DFT results

According to PBEsol at r²SCAN's lattice, a hydrogen–boron defect pair (Hᵢ–B_Be) in wurtzite beryllium oxide (defect charge 0, Cs point symmetry) has a H-B bond distance at the defect site of 1.164 Å. At the RPBE at r²SCAN's lattice level, a hydrogen–vacancy defect pair (Hᵢ–V_N) in cubic boron nitride (0 charge state, C_3v configuration) shows a H-B bond distance at the defect site of 1.112 Å.